Computed values

| Crystal | Space group | Case | Functional | Remark | Result |
|---|---|---|---|---|---|
| alpha-quartz SiO$_2$ | P3$_2$21, no. 154 | Si$_{\mathrm{i}}$, charge +4 | r2SCAN | - | Bader charge of O (mean over 3 atoms 1.9 Å from the defect's centre) -1.59 e; Bader charge of O (one atom 2.0 Å from the defect's centre) -1.60 e; Bader charge of Si (mean over 2 atoms 2.3 Å from the defect's centre) 3.20 e; Bader charge of Si (one atom 3.2 Å from the defect's centre) 3.23 e; Bader charge of Si (one atom 3.3 Å from the defect's centre) 3.23 e; Bader charge of O (one atom 3.6 Å from the defect's centre) -1.60 e |
| a-Al$_2$O$_3$ functionalized with OH at 7.2 groups/nm² | - | O atom (in CH3O3S; bonded to S; accepting an H bond from O; one of 2 alike) of reacted MeSO3H (split into CH3O3S (on Al) and H (on O)), coverage 0.90 per nm² | r2SCAN on r2SCAN+rVV10 geometries | one small patch, and a learned potential made the glass; the surface is metastable, as it has a lower form; other products may be lower | Bader charge of O (ground state) -1.35 e; Bader charge of O (with the core hole, counting its charge) -0.75 e; adsorbate's gain of Bader electrons with the core hole (which overstates the charge transfer) 0.10; range of the initial-state O 1s shifts over the like atoms (highest less lowest) 0.19 eV |
| Si$_2$N$_2$O | Cmc2$_1$, no. 36 | Ti$_{\mathrm{Si}}$, charge 0, atom: O with 1 Si at 1.62 Å and 1 Ti at 1.80 Å, 1.8 Å from the defect | r2SCAN | - | Bader charge of O (ground state) -1.40 e; change in the Bader charge of O (from the perfect crystal) 0.24 e |
| additional O atom in a-Ru$_{70}$Ta$_{30}$ | - | in one cell, at the highest saddle of the easiest endless path, with nearby atoms Ta 2.00, Ru 2.03, Ru 2.07, Ta 2.55 Å away | r2SCAN | a learned potential made the glass | Bader charge of O -1.14 e; rough partial volume of O 7.5 Å³; largest displacement of a host atom (one of Ta) 0.35 Å |
| TiN(001)/monoclinic ZrO$_2$(010)/TiN(001) capacitor with excess oxygen (5.5 atoms/nm²) | - | added O atom (bonded to 5 Ti at 2.05 to 2.24 Å; 2.4 Å into the electrode from the electrode's outer plane) at interstitial O (2.4 Å into the electrode from the electrode's outer plane) in a stack | r2SCAN | one small model of the interface; includes a wider rearrangement of the stack; atoms move off their sites | Bader charge of O (ground state) -1.39 e |
| InGaZnO4 | P2/m | Al on Ga's site next to interstitial O, Ga and Zn ordered in rows, charge 0, on the O site with 1 Ga at 1.94 Å and 3 In at 2.21 to 2.23 Å, atom: O with 1 O at 1.45 Å, 1 Al at 1.83 Å and 1 In at 2.19 Å, part of the defect | r2SCAN | - | Bader charge of O (ground state) -0.80 e |
| HfZrO$_4$ | Pc, no. 7 | V$_{\mathrm{O}}$, polar orthorhombic phase, Hf and Zr in alternate (001) planes, charge +2, on the O site with 2 Hf at 2.04 to 2.14 Å and 1 Zr at 2.17 Å | r2SCAN | - | Bader charge of O (one atom 2.2 Å from the defect's centre) -1.36 e; Bader charge of Hf (one atom 2.3 Å from the defect's centre) 2.60 e; Bader charge of Hf (one atom 2.4 Å from the defect's centre) 2.61 e; Bader charge of Zr (one atom 2.4 Å from the defect's centre) 2.63 e; Bader charge of O (one atom 2.4 Å from the defect's centre) -1.35 e; Bader charge of O (one atom 2.5 Å from the defect's centre) -1.34 e |
| bare RuAl(110) surface | - | O atom (bonded to N) of intact adsorbed NO, coverage 1.00 per nm² | r2SCAN on r2SCAN+rVV10 geometries | at best metastable, as a reacted form is lower | Bader charge of O (ground state) -0.48 e; Bader charge of O (with the core hole, counting its charge) -0.43 e; adsorbate's gain of Bader electrons with the core hole (which overstates the charge transfer) 1.02 |
| bare Ru(0001) | - | O atom (bonded to C and Si, and to Ru of the surface; one of 3 alike) of intact adsorbed Si(OEt)4, coverage 0.99 per nm² | r2SCAN on r2SCAN+rVV10 geometries | - | Bader charge of O (ground state) -1.38 e; range of the initial-state O 1s shifts over the like atoms (highest less lowest) 0.08 eV |
| fluorinated bixbyite In$_2$O$_3$(111) surface (3.4 bridging F/nm²) | - | surface O atom (bonded to 3 In; 0.6 Å below the surface's top heavy atom; one of 9 alike) | r2SCAN on r2SCAN+rVV10 geometries | - | Bader charge of O (ground state) -1.22 e; Bader charge of O (with the core hole, counting its charge) -0.78 e; range of the initial-state O 1s shifts over the like atoms (highest less lowest) 0.11 eV |
| hydroxylated monoclinic ZrO$_2$($\bar{1}$11) surface (4.5 bridging OH/nm²) | - | surface O atom (bonded to H and Zr; accepting an H bond from O; 0.4 Å above the adsorbate-free surface's top heavy atom) beside intact adsorbed SiMe3(NMe2), coverage 0.75 per nm² | r2SCAN on r2SCAN+rVV10 geometries | a bond of the surface opens | Bader charge of O (ground state) -1.26 e; Bader charge of O (with the core hole, counting its charge) -0.86 e |
| monoclinic HfO$_2$ | P2$_1$/c, no. 14 | O$_{\mathrm{i}}$-Ti$_{\mathrm{Hf}}$ complex, charge 0, on the O site with 3 Hf at 2.04 to 2.14 Å | r2SCAN | - | Bader charge of O (one atom 3.5 Å from the defect's centre) -1.35 e; Bader charge of O (one atom 3.8 Å from the defect's centre) -1.28 e; Bader charge of Hf (one atom 4.0 Å from the defect's centre) 2.65 e; Bader charge of Hf (one atom 4.1 Å from the defect's centre) 2.65 e |
| clean C54-TiSi$_2$(001) | - | O atom (bonded to C, and to Si and Ti of the surface) of intact adsorbed CF3COOH, coverage 0.64 per nm² | r2SCAN on r2SCAN+rVV10 geometries | the thin slab distorts; the surface is metastable, as it has a lower form | Bader charge of O (ground state) -1.35 e; Bader charge of O (with the core hole, counting its charge) -0.83 e; adsorbate's gain of Bader electrons with the core hole (which overstates the charge transfer) 0.42 |
| non-crystalline Si$_3$N$_4$ functionalized with NH$_2$ at 4.3 groups/nm² and NH at 4.3 groups/nm² | - | O atom (in O2; bonded to O, and to Si of the surface) of reacted O2 (split into O (on N) and O (on Si)), coverage 0.86 per nm² | r2SCAN on r2SCAN+rVV10 geometries | one small patch, and a learned potential made the glass; the surface is metastable, as it has a lower form; other products may be lower | Bader charge of O (ground state) -0.99 e |
| bare NiAl(110) surface | - | O atom (bonded to C, and to Al of the surface; accepting an H bond from O) of intact adsorbed hexafluoroacetylacetone (enol), coverage 1.08 per nm² | r2SCAN on r2SCAN+rVV10 geometries | - | Bader charge of O (ground state) -1.33 e; Bader charge of O (with the core hole, counting its charge) -0.81 e; adsorbate's gain of Bader electrons with the core hole (which overstates the charge transfer) 0.59 |
| monoclinic Ga$_2$O$_3$ | - | Si$_{\mathrm{Ga}}$-C$_{\mathrm{O}}$ complex, charge -1, on the O site with 4 Ga at 1.87 to 2.07 Å and the Ga site with 4 O at 1.84 to 1.87 Å | r2SCAN | - | Bader charge of O (mean over 2 atoms 2.2 Å from the defect's centre) -1.47 e; Bader charge of O (one atom 2.3 Å from the defect's centre) -1.49 e; Bader charge of Ga (one atom 2.5 Å from the defect's centre) 1.80 e; Bader charge of Ga (mean over 2 atoms 2.6 Å from the defect's centre) 1.83 e; Bader charge of O (mean over 4 atoms 3.1 Å from the defect's centre) -1.31 e; Bader charge of Ga (one atom 3.1 Å from the defect's centre) 1.91 e |
| amorphous HfO2 between Pt(111) electrodes | - | O atom (bonded to 3 Hf at 2.04 to 2.16 Å; 4.8 Å into the amorphous HfO2 from the electrode's outer plane) in a stack | r2SCAN | one small model of the interface; the stack has a lower, rebuilt form | Bader charge of O (ground state) -1.35 e; gain of electrons on the atom with a core hole (in the bands within about 1 eV of the Fermi level) 0.00 |
| gaseous trichlorooxovanadium (VOCl3) | - | O atom (bonded to V), isolated molecule | r2SCAN on r2SCAN+rVV10 geometries | - | Bader charge of O (ground state) -0.65 e; Bader charge of O (with the core hole, counting its charge) -0.41 e |
| amorphous Ta2O5 between TiN(001) electrodes with 5.2 more O per nm² | - | O atom (bonded to 2 Ta at 1.81 to 2.03 Å with an angle of 132°; 3.7 Å into the amorphous Ta2O5 from the electrode's outer plane) in a stack | r2SCAN | one small model of the interface | Bader charge of O (ground state) -1.15 e; gain of electrons on the atom with a core hole (in the bands within about 1 eV of the Fermi level) 0.00 |
| TiN(111) covered by 2/3 ML O + 1/3 ML OH, both on the N sites that continue the bulk lattice | - | surface O atom (bonded to 3 Ti, and to Hf of the adsorbate; 0.2 Å above the adsorbate-free surface's top heavy atom) beside intact adsorbed HfBr4, coverage 1.08 per nm² | r2SCAN on r2SCAN+rVV10 geometries | an idealized termination | Bader charge of O (ground state) -1.34 e; Bader charge of O (with the core hole, counting its charge) -0.84 e |
| additional O atom in a-Ta$_{50}$N$_{32}$O$_{18}$ | - | in one cell, at the most stable site, with nearby atoms Ta 2.04, Ta 2.14, Ta 2.15, Ta 2.28 Å away | r2SCAN | a learned potential made the glass | Bader charge of O -1.28 e; rough partial volume of O -1.9 Å³; largest displacement of a host atom (one of Ta) 0.80 Å |
| MgO | - | V$_{\mathrm{O}}$-F$_{\mathrm{O}}$ complex, charge +1, atom: O with 6 Mg at 2.08 to 2.14 Å, 3.0 Å from the defect | r2SCAN | leaves out electrons in basins with no nucleus | Bader charge of O (ground state) -1.68 e; change in the Bader charge of O (from the perfect crystal) -0.01 e |
| Ir(111) (clean surface) | - | O atom (bonded to C, and to Ir of the surface) of intact adsorbed acetone, coverage 0.98 per nm² | r2SCAN on r2SCAN+rVV10 geometries | - | Bader charge of O (ground state) -1.14 e; Bader charge of O (with the core hole, counting its charge) -0.74 e; adsorbate's gain of Bader electrons with the core hole (which overstates the charge transfer) 0.74 |
| amorphous Al2O3 between TiN(001) electrodes with 5.2 more O per nm² | - | O atom (bonded to 1 Al at 1.81 Å and 2 Ti at 1.88 to 1.97 Å; 3.0 Å from the defect's centre; 1.8 Å into the amorphous Al2O3 from the electrode's outer plane) at interstitial O (2.1 Å into the amorphous Al2O3 from the electrode's outer plane) in a stack | r2SCAN | one small model of the interface; the stack has a lower, rebuilt form; includes a wider rearrangement of the stack; atoms move off their sites | Bader charge of O (ground state) -1.35 e; gain of electrons on the atom with a core hole (in the bands within about 1 eV of the Fermi level) 0.00 |